Simulation summary

Q: What does r²SCAN with HSE06's shift give for a-La0.65Hf0.35O1.459N0.144 (remark: a learned potential made the glass)?
A: The calculated Tauc-plot optical bandgap is 3.96 eV and the index of refraction at 633 nm is 2.136.

Q: What does r²SCAN give for amorphous 25ZrO2-14ZnO-6HfO2-55TeO2 (mol%) (remark: a learned potential made the glass)?
A: The static relative permittivity is 18.6.

Q: What does r²SCAN with HSE06's shift give for a-P13As7Se80 (remark: a learned potential made the glass; this method failed a lab check: Tauc gap, between like materials)?
A: The calculated Tauc-plot optical bandgap is 1.57 eV.

Q: What does r²SCAN with HSE06's shift give for amorphous Ge22Te66Se12 (remark: a learned potential made the glass; this method failed a lab check: Tauc gap, between like materials)?
A: The calculated Tauc-plot optical bandgap is 0.666 eV.

Task: estimate the r²SCAN result for amorphous 39.9Al2O3-60.1CaO (mol%) (remark: a learned potential made the glass).
Answer: static relative permittivity 10.2

Task: estimate the r²SCAN+rVV10 result for a-B62N38 (2.510 g/cc) (remark: a learned potential made the glass).
Answer: average number of nearest neighbors per atom 3.65, average bond distance 1.572 angstrom, E_form -0.608 eV per atom and hydrostatic pressure P -1.4 GPa

Task: estimate the r²SCAN+rVV10 result for amorphous Y52Sr25Hf23 oxide (remark: a learned potential made the glass).
Answer: mass per unit volume 5.839 g/cc, tensile modulus 90.6 GPa, mean cation coordination number 6.09, average bond distance 2.310 angstrom and E_form -3.63 eV per atom

Task: estimate the r²SCAN with HSE06's shift result for amorphous 48.9ZrO2-40TiO2-11.1Nb2O5 (mol%) (remark: a learned potential made the glass).
Answer: calculated Tauc-plot optical bandgap 4.26 eV and index of refraction at 633 nm 2.282

Q: What does r²SCAN+rVV10 give for amorphous Ge16Te68Se16 (remark: a learned potential made the glass)?
A: The mass per unit volume is 5.273 g/cc, the tensile modulus is 18.4 GPa, the average number of nearest neighbors per atom is 2.42, the average bond distance is 2.662 angstrom and the E_form is 0.0304 eV per atom.

Q: What does r²SCAN give for amorphous 67.8HfO2-17.2SiO2-7.5Al2O3-7.5La2O3 (mol%) (remark: a learned potential made the glass)?
A: The static relative permittivity is 15.6.

Task: estimate the r²SCAN+rVV10 result for amorphous 76.5SiO2-11.7Al2O3-11.7B2O3 (mol%) (remark: a learned potential made the glass).
Answer: mass per unit volume 2.245 g/cc, tensile modulus 62.4 GPa, mean cation coordination number 3.82, average bond distance 1.607 angstrom and E_form -2.90 eV per atom

Q: What does r²SCAN+rVV10 give for amorphous 68.1HfO2-22SiO2-9.9Al2O3 (mol%) (remark: a learned potential made the glass)?
A: The mass per unit volume is 7.089 g/cc, the tensile modulus is 133 GPa, the mean cation coordination number is 5.59, the average bond distance is 1.995 angstrom and the E_form is -3.47 eV per atom.